Task: estimate the r²SCAN result for SrCa2Ag2 (space group I4/mmm, tetragonal).
Answer: formation energy from the elements -0.18 eV atom⁻¹

Q: What does r²SCAN give for CsPbYBr6 (space group P312, trigonal)?
A: The r2SCAN Eg w/o SOC is 4.34 eV.

Task: estimate the r²SCAN result for MnRh2Zn6 (space group C2/m, monoclinic).
Answer: Mn 3d PDOS at EF (states/eV/Mn atom) 0.27, Rh 4d PDOS at EF (states/eV/Rh atom) 0.40 and Zn 3d PDOS at EF (states/eV/Zn atom) 0.007

Q: What does r²SCAN give for La2Rh2CuGe3 (space group Amm2, orthorhombic)?
A: The mean net atomic charge of La from Bader analysis is 1.54 e, the mean net atomic charge of Rh from Bader analysis is -0.65 e, the mean net atomic charge of Cu from Bader analysis is -0.49 e and the mean net atomic charge of Ge from Bader analysis is -0.43 e.